DFT results

a-In–Ga–Zn–O with cation ratio In:Ga:Zn = 1:2:1, Ga atom (neighbours O at 1.84, 1.87, 2.02 and 2.08 Å; H at 1.60 Å; nearest metal Ga at 3.08 Å; 1.6 Å from the defect) at interstitial H (charge -1; as H on metal; nearest metals Ga at 1.6 Å, Ga at 2.4 Å, Ga at 2.7 Å, Ga at 2.8 Å and Zn at 3.4 Å) by DFT (r2SCAN) (remark: such values missed their lab check; a learned potential made the glass; usually not the lowest form at this charge; the sign means little, as η is near 1) => gallium-71 quadrupolar coupling C_Q 19.7 MHz, asymmetry parameter η of the electric field gradient tensor 0.95
amorphous indium-zinc oxide (1:3 In:Zn), Zn atom (bonded to 5 O; 3.88 Å from the defect) at an O vacancy holding one H (charge +1; as H on metal; the missing O was bonded to 1 In and 3 Zn; nearest metals In at 1.9 Å, Zn at 2.0 Å, Zn at 2.0 Å, Zn at 2.3 Å and Zn at 3.4 Å) by HSE06 on r²SCAN geometries (remark: such values missed their lab check; a learned potential made the glass; includes a lasting rearrangement of the glass) => QCC C_Q for Zn-67 -23.0 MHz
amorphous SiO2 surface bearing 4.1 OH groups per nm², reaction Ru(PhEt)(Et-chd) → Ru(PhEt)* + Et-chd (Ru(PhEt)(Et-chd) = (1-ethyl-1,4-cyclohexadiene)(ethylbenzene)ruthenium) at a full inhibitor layer of butylphosphonic acid (bound by BuPO3H2 + OH* → PC4H10O3* + H2O; 3.4 per nm²), 1.45 nm² cell, gas at 10 Pa by transition-state theory on HSE06-D3(BJ)//r²SCAN+rVV10 (remark: not checked against measurements; from a constrained structure, not a true saddle; one patch of a glass that a learned potential made; the constraint may raise the top; the slab has a lower form; the true top may be higher; with estimated vibrations) => common logarithm of the forward reaction rate coefficient (per second, from the adsorbed state) at 250 °C -28.4
Na interstitial in a-InGaZnO4, charge +1, mean over cells by DD-PBE0 on r²SCAN geometries (remark: not checked against measurements; a learned potential made the glass) => Em (10 Å, from lowest-energy site) 2.08 eV